Q: What does PBEsol give for MoIr9 [P-6m2]?
A: The density is 21.37 g/cm³, the mean distance to the nearest neighbour is 2.695 Å, the lattice constant a is 2.726 Å, the lattice constant c is 22.05 Å and the mean distance from the Ir site to its 12 nearest neighbours is 2.719 Å.

Q: What does PBEsol give for Pb1 S2 Zn1 [P3m1, no. 156]?
A: The density is 6.868 g/cm³, the mean distance to the nearest neighbour is 2.667 Å, the lattice constant a is 3.820 Å, the lattice constant c is 19.33 Å and the mean distance from the S site to its 6 nearest neighbours is 2.741 Å.

Task: estimate the r2SCAN result for O6 Si2 Sn1 [C2, no. 5].
Answer: density 3.558 g/cm³, mean distance to the nearest neighbour 1.653 Å, lattice constant a 9.219 Å, lattice constant b 4.839 Å, lattice constant c 5.667 Å and β of the conventional cell 90.58 °

Task: estimate the PBE result for defect chalcopyrite cadmium gallium telluride.
Answer: density 5.372 g/cm³, mean distance to the nearest neighbour 2.701 Å, lattice constant a 6.265 Å, lattice constant c 12.01 Å and mean distance from the Ga site to its 4 nearest neighbours 2.675 Å
In the lab, CdGa2Te4 (I-4) shows a density of 5.77 g/cm³ (defect chalcopyrite) and a = 6.093, c = 11.81 Å (defect chalcopyrite, 298 K).

Q: What does PBEsol give for cubic GeTe [Fm-3m] (-3% biaxial strain in the (001) plane)?
A: The density is 6.862 g/cm³, the mean distance to the nearest neighbour is 2.865 Å, the shortest distance from Ge to its first shell of neighbours is 2.865 Å, the longest distance from Ge to its first shell of neighbours is 2.955 Å and the strain normal to the (001) plane is 0.006 %.
Measurements on unstrained GeTe (NaCl type, Fm-3m) find a density of 5.97 g/cm³ (solid at the melting point).

Task: estimate the PBE result for Ba2VNiO6 [P4/mmm].
Answer: density 6.237 g/cm³, mean distance to the nearest neighbour 2.095 Å, lattice constant a 3.931 Å, lattice constant c 8.276 Å and mean distance from the V site to its 6 nearest neighbours 1.925 Å

Q: What does PBEsol give for Ca2 Nb2 O12 Sr1 Zr2 [R-3m, no. 166]?
A: The density is 4.649 g/cm³, the mean distance to the nearest neighbour is 2.106 Å, the lattice constant a is 5.730 Å, the lattice constant c is 27.44 Å and the mean distance from the Ca site to its 12 nearest neighbours is 2.851 Å.

Task: estimate the PBE result for Cd2Be2S3Te [P3m1].
Answer: density 4.388 g/cm³, mean distance to the nearest neighbour 2.300 Å, lattice constant a 3.905 Å, lattice constant c 13.37 Å and mean distance from the Be site to its 4 nearest neighbours 2.271 Å

Q: What does PBEsol give for PtInGa [F-43m]?
A: The density is 10.74 g/cm³, the mean distance to the nearest neighbour is 2.672 Å, the lattice constant a is 6.170 Å and the mean distance from the Ga site to its 4 nearest neighbours is 2.672 Å.

Q: What does PBEsol give for Al1 As4 Ga3 [Fmm2, no. 42]?
A: The density is 4.833 g/cm³ and the mean distance to the nearest neighbour is 2.461 Å.

Task: estimate the r2SCAN result for ReO3-type molybdenum(VI) oxide [Pm-3m, no. 221].
Answer: density 4.379 g/cm³, mean distance to the nearest neighbour 1.897 Å, lattice constant a 3.793 Å and mean distance from the Mo site to its 6 nearest neighbours 1.897 Å
Experimentally, MoO3 (rhombic, Pnma) has a density of 4.7 g/cm³.

Q: What does PBE give for PbSi [I-4m2]?
A: The density is 7.966 g/cm³, the mean distance to the nearest neighbour is 2.902 Å, the lattice constant a is 5.588 Å, the lattice constant c is 3.142 Å and the mean distance from the Si site to its 6 nearest neighbours is 2.982 Å.

Q: What does LDA give for Fe2 O1 Se1 [I-4m2, no. 119] (remark: not the ground state; doubtful)?
A: The density is 7.265 g/cm³, the mean distance to the nearest neighbour is 2.083 Å, the lattice constant a is 3.062 Å, the lattice constant c is 10.08 Å and the mean distance from the Fe site to its 2 nearest neighbours is 1.927 Å.

Q: What does PBEsol give for IrPt [R-3m]?
A: The density is 22.12 g/cm³, the mean distance to the nearest neighbour is 2.729 Å, the lattice constant a is 2.750 Å, the lattice constant c is 13.31 Å and the mean distance from the Ir site to its 12 nearest neighbours is 2.739 Å.

Task: estimate the r2SCAN result for Pd4Al3Sn [R3].
Answer: density 8.420 g/cm³, mean distance to the nearest neighbour 2.588 Å, lattice constant a 7.005 Å, lattice constant c 8.707 Å and mean distance from the Sn site to its 13 nearest neighbours 2.884 Å

Q: What does PBEsol give for Hf1 Mg1 O6 Pb1 Ti1 [F-43m, no. 216]?
A: The density is 7.298 g/cm³, the mean distance to the nearest neighbour is 2.121 Å, the lattice constant a is 7.958 Å and the mean distance from the Pb site to its 12 nearest neighbours is 2.814 Å.